Simulation summary

compound, symmetry, case, method, remark, result
hexagonal La₂O₃, #164, "B(La) center, in the growth that favours it most, with chemical potentials relative to the elements of -0.4 eV for B and -1.98 eV for La", r²SCAN with HSE06 band edges, not checked against measurements, formation energy with Fermi level at valence band top (charge +3) -0.64 eV; formation energy with Fermi level at valence band top (charge +2) 0.09 eV; formation energy with Fermi level at valence band top (charge 0) 2.49 eV; formation energy with Fermi level at valence band top (charge -1) 7.18 eV; formation energy with Fermi level at valence band top (charge -3) 17.13 eV; formation energy with Fermi level in mid gap 2.49 eV
InAl3P4, P-43m, "Se on P's site, an ordered alloy, with the pure elements as reservoirs", HSE06, not checked against measurements, formation energy with Fermi level in mid gap -0.34 eV; most stable charge with Fermi level in mid gap 1 e; formation energy with Fermi level at valence band top (charge +1) -1.54 eV
"freestanding (0001)-oriented film of wurtzite GaN (P63mc, 6 cation layers thick)", -, "2×2 cell, with 4 × (NH2⁻ added on the positive face and H⁺ added on the negative face) per 35 Å² cell", PBEsol on r²SCAN+rVV10 geometries, "not checked against measurements; unsure, as the film's gap is nearly or fully closed in r2SCAN+rVV10; sensitive to the arrangement of H", vacuum level at the polarization's positive face minus that at its negative face 3.44 eV
extra Y atom in H-free amorphous silicon oxycarbide with 9% C, -, mean over cells' lowest sites, HSE06 on r²SCAN geometries, "not checked against measurements; the glass is a bond-switching model; a charge between them is left out, as it didn't stay on the guest", transition level above valence band (+3/+1) 2.41 eV
clean monoclinic ZrO₂(1̄11) surface, -, "band of the Hf-Cl stretch of Cl bonded to Hf (one mode per cell) at the reacting site before the step HfCl3* → HfCl2* + Cl* (earlier: HfCl4 dissociates at its bond to Cl), 1.3 nm² cell", PBEsol, "not checked against measurements; rough, from few k-points", "infrared intensity (per cell, summed over both in-plane directions) 150 km/mol"
GB diffusion of Re in the Σ5 (210)[001] symmetric tilt GB of fcc Rh, -, -, PBEsol, the same calculation in r2SCAN missed its lab check, activation energy including any defect formation (along [001]) 2.38 eV; activation energy including any defect formation (along [1-20]) 2.73 eV
bare Ru(0001), -, "Cl atom (bonded to P) of intact adsorbed PCl3, coverage 0.99 per nm²", RPBE ΔSCF on r²SCAN+rVV10 geometries, "not checked against measurements; at best metastable, as a reacted form is lower", "core-level Cl 2p3/2 binding-energy shift (relative to Cl bonded to P in gaseous PCl3, after adding the adsorbate-free surface's work function) -2.39 eV"
amorphous gallium zinc oxide with an atomic Ga:Zn ratio of 1:2, -, "Zn atom (bonded to 4 O; 3.32 Å from the defect) at an O vacancy (charge +2; the missing O was bonded to 1 Ga and 3 Zn; nearest metals Zn at 2.3 Å, Zn at 2.8 Å, Zn at 3.3 Å, Zn at 3.3 Å and Zn at 3.6 Å)", HSE06 on r²SCAN geometries, such values missed their lab check; a learned potential made the glass; includes a lasting rearrangement of the glass, quadrupole coupling C_Q of ⁶⁷Zn 21.6 MHz
monoclinic HfO₂, #14, "(Ba(Hf)–V(O)) defect complex, charge -3, spin 1/2, on the O site with 3 Hf at a mean 2.08 Å, about C1 symmetry, nucleus: Hf with 7 O at 2.11 to 2.24 Å, 3.23 Å from the atom with the most spin", r²SCAN on HSE06 geometries, "hardly checked against measurements for such a metal; the orbital term is left out, and may be large; the isotropic part lacks core polarization", isotropic ¹⁷⁷Hf hyperfine coupling a -12.3 MHz; axial ¹⁷⁷Hf hyperfine coupling b (A∥ = a + 2b) 3.87 MHz
Ir(C5H7O2)3 adsorbed on B-modified Ir(211) (2.2 B adatoms per nm²), -, "1.82 nm² cell, acac: acetylacetonate", r²SCAN+rVV10//rev-vdW-DF2, the same calculation in rev-vdW-DF2 missed its lab check on clean surfaces, adsorption energy (negative if bound) -3.72 eV; change in adsorption energy from the clean surface (positive if weaker) 0.27 eV
the reaction Co(EtCp)* + O* → Co(cyclo[C(CHCH3)CHCHCHCH])* + OH* on Co(0001), -, -, harmonic transition-state theory on RPBE//rev-vdW-DF2, "an adsorbate's ring lies on the surface, and has nearly left its metal", "log10 of the backward rate constant in s⁻¹ (300 °C, per site at unit coverages) 13.1"
FeCl2(10-14), -, "reaction Fe* + 2 Cl* + HI(g) → Fe vacancy + FeClI(g) + HCl(g) at a top Fe atom (originally bonded to 5 Cl), 1.50 nm² cell", HSE06-D3(BJ)//r²SCAN+rVV10, r2SCAN+rVV10 missed its lab check on which materials etch; includes a rearrangement of the surface; the vacancy's form may be peculiar to r2SCAN+rVV10, overall reaction energy per atom removed 3.39 eV
hexacoordinate site on the (100) face of ScF₃, -, "reaction Sc* + 3 F* + 3 HNMe2(g) → Sc vacancy + Sc(NMe2)3(g) + 3 HF(g) at a top Sc atom (originally bonded to 6 F), 1.62 nm² cell", rev-vdW-DF2//r²SCAN+rVV10, r2SCAN+rVV10 missed its lab check on which materials etch; includes a rearrangement of the surface; the vacancy's form may be peculiar to r2SCAN+rVV10, overall reaction energy per atom removed 8.29 eV
amorphous InGaZnO_x (In/Ga/Zn molar ratio 3/2/1), -, "O atom (neighbours Ga at 1.83 Å (which has 4 O), In at 2.05 Å (5 O), In at 2.14 Å (6 O)), defect-free, quenched sample 1, 1 eV broadening, energy scale calibrated to ZnO's measured peak", r²SCAN with a full core hole, such values missed their lab check; a learned potential made the glass, onset of the O K-edge absorption (where the cross-section reaches 0.25 Mb) 531.83 eV; centroid of the O K-edge absorption (over 528 to 548 eV) 538.37 eV; peak energy of the O K-edge absorption (1st of 3 peaks) 534.5 eV; peak energy of the O K-edge absorption (2nd of 3 peaks) 536.4 eV; peak energy of the O K-edge absorption (3rd of 3 peaks) 541.8 eV
the reaction cyclo[CH(SiH3)CHCHCHCH]* → cyclo[CH(SiH2)CHCHCHCH]* + H* on Si-terminated HfSi(210) (axes b < c < a), -, -, RPBE//rev-vdW-DF2, not checked against measurements, reaction energy (each species adsorbed separately) 0.46 eV
zinc-blende InP, #216, "Rh(In) center, net spin 0 μB at charge +2 and 1 μB at charge +1", HISS, such values missed their lab check, "relaxation energy (charge +2, from the geometry of charge +1) 0.21 eV; Huang Rhys factor (charge +2, from the geometry of charge +1) 13; effective phonon energy (charge +2, along the +2/+1 configuration coordinate) 15 meV; relaxation energy (charge +1, from the geometry of charge +2) 0.23 eV; Huang Rhys factor (charge +1, from the geometry of charge +2) 13; effective phonon energy (charge +1, along the +2/+1 configuration coordinate) 17 meV"